Calculated properties

Formula  Space group  Method  Result
cubic FePd<sub>6</sub>Sn  Fm-3m, no. 225  DFT-r2SCAN  V/N 15.2 Å³ per atom
trigonal PbSi<sub>6</sub>  P-3m1, no. 164  DFT-r2SCAN  density 4.07 g/cm³; decomposition energy (negative if stable) 24 meV/atom; atomization energy per atom 4.38 eV/atom; D(E<sub>F</sub>) 0.08 per eV per atom